DFT results

At the r²SCAN+rVV10 with HSE06 band edges level, Sb2Se3(100) on top of SrTiO3(100) shows a valence offset (film less substrate) of 1.44 eV and a conduction offset (film less substrate) of -0.551 eV. At the r²SCAN+rVV10 with HSE06 band edges level, GaSe(0001) (P63/mmc) on top of CuGaS2(101) shows a valence offset (film less substrate) of 0.405 eV and a conduction offset (film less substrate) of 0.0149 eV. According to r²SCAN+rVV10, the W2C(111)/Ba2OTe(001) interface (remark: this method failed a lab check: work of separation) has a work of separation of 1.18 J/m². At the r²SCAN+rVV10 with HSE06 band edges level, SrO(100) on top of AlInN2(010) [wurtzite (10-10)] shows a valence offset (film less substrate) of -1.11 eV and a conduction offset (film less substrate) of 1.15 eV. At the r²SCAN level, a Nb5Si3 contact to Ge(111) shows an interface energy of 1.18 J/m². At the r²SCAN+rVV10 level, Fd-3m ZrMo2(111) on Fm-3m Be2C(111) shows a shortest distance across of 2.43 Å and an interface dipole of 2.05 eV. According to r²SCAN+rVV10 with HSE06 band edges, BaMg2Sb2(0001) on top of MoSe2(0001) has a valence offset (film less substrate) of 0.928 eV and a conduction offset (film less substrate) of 0.693 eV. At the r²SCAN level, Hf5Ge3 (P63/mcm) shows a work of adhesion to sapphire(0001) by r2SCAN of 2.52 J/m².